DFT-r2SCAN gives Sc₃Se (Pnma, #62) a ⟨V_Bader⟩(Sc) of 18.7 Å^3 and a ⟨V_Bader⟩(Se) of 29.0 Å^3. r2SCAN+rVV10 gives CeAuBr₆ (C2/m, #12) a ⟨V_Bader⟩(Ce) of 18.8 Å^3, a ⟨V_Bader⟩(Au) of 21.4 Å^3 and a ⟨V_Bader⟩(Br) of 36.9 Å^3. DFT-r2SCAN predicts that NpAsS (P2₁/m, #11) has a ⟨V_Bader⟩(Np) of 19.9 Å^3, a ⟨V_Bader⟩(As) of 22.1 Å^3 and a ⟨V_Bader⟩(S) of 23.7 Å^3. DFT-r2SCAN predicts that AgGa₁₄Al (P4/mmm, #123) has a ⟨V_Bader⟩(Ag) of 18.6 Å^3, a ⟨V_Bader⟩(Ga) of 17.7 Å^3 and a ⟨V_Bader⟩(Al) of 14.3 Å^3. DFT-r2SCAN gives Y3GeO2 (Immm) a ⟨V_Bader⟩(Y) of 15.1 Å^3, a ⟨V_Bader⟩(Ge) of 30.4 Å^3 and a ⟨V_Bader⟩(O) of 15.2 Å^3. DFT-r2SCAN gives D022 TaNi₃ a ⟨V_Bader⟩(Ta) of 12.6 Å^3 and a ⟨V_Bader⟩(Ni) of 11.8 Å^3. DFT-r2SCAN predicts that Mg₃Ir₄Ge₄ (Immm, #71) has a ⟨V_Bader⟩(Mg) of 5.5 Å^3, a ⟨V_Bader⟩(Ir) of 24.5 Å^3 and a ⟨V_Bader⟩(Ge) of 15.3 Å^3. DFT-r2SCAN predicts that Ca₂La₂MgTi₃O₁₂ (P2₁/c, #14) has a ⟨V_Bader⟩(Ca) of 11.5 Å^3, a ⟨V_Bader⟩(La) of 17.4 Å^3, a ⟨V_Bader⟩(Mg) of 4.2 Å^3, a ⟨V_Bader⟩(Ti) of 6.8 Å^3 and a ⟨V_Bader⟩(O) of 12.6 Å^3. DFT-r2SCAN predicts that CeCo2Si2 (I4/mmm) has a ⟨V_Bader⟩(Ce) of 18.6 Å^3, a ⟨V_Bader⟩(Co) of 13.7 Å^3 and a ⟨V_Bader⟩(Si) of 15.2 Å^3. DFT-r2SCAN predicts that ScCo₂Al (Pmma, #51) has a ⟨V_Bader⟩(Sc) of 11.5 Å^3, a ⟨V_Bader⟩(Co) of 15.6 Å^3 and a ⟨V_Bader⟩(Al) of 17.1 Å^3. r2SCAN+rVV10 predicts that Ba₄SnI₄ (C2/m, #12) has a ⟨V_Bader⟩(Ba) of 31.7 Å^3, a ⟨V_Bader⟩(Sn) of 63.0 Å^3 and a ⟨V_Bader⟩(I) of 58.5 Å^3. r2SCAN+U+rVV10 predicts that MnIBr (P21/c) has a ⟨V_Bader⟩(Mn) of 12.9 Å^3, a ⟨V_Bader⟩(I) of 43.9 Å^3 and a ⟨V_Bader⟩(Br) of 35.6 Å^3.